Computed values

According to r2SCAN, Ba7AgB6O18 (space group #2) has a root-mean-square displacement of Ag along one axis at 298 K of 0.083 angstrom, a root-mean-square displacement of Ba along one axis at 298 K of 0.107 angstrom, a root-mean-square displacement of B along one axis at 298 K of 0.099 angstrom and a root-mean-square displacement of O along one axis at 298 K of 0.119 angstrom.
According to r2SCAN+U and HSE06, pyroxene MnSrGe2O6 has a wavenumber of the highest-lying longitudinal polar phonon of 863 cm-1.
According to r2SCAN and r2SCAN+rVV10, As2SO6 (space group #18) (remark: signs depend on the cell's orientation) has a Pockels tensor component r41 (electronic part) of -0.40 pm/V, a Pockels tensor component r52 (electronic part) of -0.43 pm/V and a Pockels tensor component r63 (electronic part) of -0.35 pm/V.
At the r2SCAN + spin-orbit coupling level, electrons in SrZrO3 (space group Pnma) shows an absolute Seebeck coefficient S(T = 600 K) at doping level N = 1e+18 cm⁻³ of -650 uV/K, an absolute Seebeck coefficient S(T = 600 K) at doping level N = 1e+19 cm⁻³ of -454 uV/K, an absolute Seebeck coefficient S(T = 600 K) at doping level N = 1e+20 cm⁻³ of -268 uV/K and an absolute Seebeck coefficient S(T = 600 K) at doping level N = 1e+21 cm⁻³ of -119 uV/K.